DFT results

- Sr2CrNbO6 (I4/m): DFT-r2SCAN enthalpy of formation -3.1 eV atom⁻¹